MS1 gives Pb2TiBiSe6 (lead titanium bismuth selenide) (R-3, #148) a density of states within about 0.2 eV of the Fermi level of 0.513 states/eV per atom.